We ran GGA-PBEsol on YHf2Rh3 (#123) and found that its bulk elastic modulus is 150 GPa.
When a neutral Al monovacancy (V(Al)) in BiAlF6 (#148) (simulation box of 32 atoms) is calculated with r²SCAN, the net μ_spin per cell is 3 μ_B and the highest spin magnetic moment among all atomic sites is 0.296 μ_B.
We ran HSE06 on a (100) film of SrTeO4 (about 8 Å thick) and found that its computed E_gap is 3.0 eV.
When the (11-20) surface of PdAu2 (R-3m) (7.1 Å film) is calculated with LDA (remark: doubtful: it includes the strain energy of another functional's geometry), the surface energy γ is 1.9 J m-2.
We ran BEEF-vdW on strontium mononitride(001) surface (#12) (d_slab = 6.6 Å) (remark: doubtful: it includes the strain energy of another functional's geometry) and found that its surface energy γ is 0.5 J m-2.
We ran r2SCAN+rVV10 on Se-site P (P(Se)) (site 2 of 2) in Nb2MoSe2Te4 (#156) (doped with 25% phosphorus) and found that its average DOS within approximately ±0.4 eV of the Fermi level is 0.534 states/eV per atom.
We ran HSE06 on a neutral Zn monovacancy (V(Zn)) in La3Zn2Sn2 (#71) (simulation box of 35 atoms) and found that its average DOS within approximately ±0.4 eV of the Fermi level is 0.666 states/eV per atom.
When the (10-10) surface of Sc2TiB6 (P6/mmm) (18.5 Å film) is calculated with BLYP, the average DOS within approximately ±0.2 eV of the Fermi level is 0.337 states/eV per atom.
We ran LDA+U on Mg-site Pt (Pt(Mg)) (site 1 of 2) in clinopyroxene magnesium metagermanate (1 out of 8) and found that its computed highest occupied to lowest unoccupied eigenvalue gap is 0.443 eV.
When ThOI2 (#160) is calculated with MACE-MPA-0+D3(BJ) (machine-learned potential), the C44 is 14.76 GPa and the ν (Hill average) is 0.296.
We ran optPBE-vdW on silver thioarsenate(100) surface (#121) (d_slab = 11.3 Å) and found that its electron affinity (EA) is 5.1 eV.
When O-site Si (Si(O)) in 3R delafossite YCuO2 (doped with 6.25% silicon) is calculated with r2SCAN+rVV10, the net μ_spin per cell is 2 μ_B and the highest spin magnetic moment among all atomic sites is 0.340 μ_B.
We ran HSEsol on FeCoPt(110) surface (#107) (d_slab = 7.6 Å) and found that its average DOS within approximately ±0.2 eV of the Fermi level is 0.338 states/eV per atom, its spin polarization near E_F is -42.50 % and its highest spin magnetic moment among all atomic sites is 3.485 μ_B.
When Ag-site Cu (Cu(Ag)) in AuAgC4N4 (#13) (1 out of 4) is calculated with HSE06, the computed widest DOS gap near the Fermi level E_F is 3.225 eV and the computed highest occupied to lowest unoccupied eigenvalue gap is 3.225 eV.
We ran rVV10 on a sheet of ErSCl (Pmmn) (1 layer) and found that its mean distance to the closest neighbouring atom is 2.675 angstrom, its vertical distance between the top and bottom atoms is 5.852 angstrom, its lattice parameter a is 3.985 angstrom and its cell parameter along the b axis is 5.354 angstrom.
We ran r²SCAN on Sn2PbSi3C4Ge2 (#1) and found that its mass per unit volume is 5.923 g/cm³, its mean distance to the closest neighbouring atom is 2.063 angstrom, its lattice parameter a is 6.158 angstrom, its cell parameter along the b axis is 6.168 angstrom, its unit cell dimension c is 6.384 angstrom and its avg. distance from Sn to its 4 NNs is 2.396 angstrom.
We ran LDA on ordered Mg0.5Hg0.5Te (#31) and found that its computed E_gap is 0.5 eV.
We ran r²SCAN on the (110) surface of GaGe2Bi (I-42d) (6.4 Å film) and found that its surface energy γ is 0.6 J m-2.
We ran HSE06 on NaBaNb2O6 (#65) and found that its average DOS within approximately ±0.4 eV of the Fermi level is 0.161 states/eV per atom.
We ran HISS on Co2AgSn4(10-11) surface (#166) (d_slab = 10.7 Å) (remark: doubtful: it includes the strain energy of another functional's geometry) and found that its surface energy γ is 1.1 J m-2.
We ran vdW-DF2 on a neutral In monovacancy (V(In)) (site 2 of 2) in Cu4In3AlO8 (#164) (simulation box of 48 atoms) and found that its net μ_spin per cell is 3 μ_B and its highest spin magnetic moment among all atomic sites is 0.295 μ_B.
We ran HSE06+D3(BJ) on a sheet of Mo3S2Se4 (Cm) (1 layer) (remark: doubtful) and found that its VBM depth below vacuum is 5.7 eV.
We ran GGA-PBEsol on MgZnSn2P4O16 (#12) and found that its electron effective mass m* is 0.48 m_e.
We ran GGA-PBEsol on In6GaBi2 (#12) and found that its lowest ω_opt(Γ) (< 0 if imaginary) is 19.29 cm-1.